| crystal | space group | case | theory | remark | electron effective mass m* [m₀] |
|---|---|---|---|---|---|
| Zr4SnS10 | C2/m | - | DFT-LDA | - | 0.57 |
| ZrTeSe4 | C2/m | -1.5% biaxial strain in the (100) plane | r2SCAN+D3(BJ) | doubtful | 0.19 |
| AuCs3PRb2Sb | R3m | - | HSE06 hybrid DFT | - | 0.22 |
| HfSn2ZrSe8 | P3m1 | - | r2SCAN+rVV10 | - | 0.44 |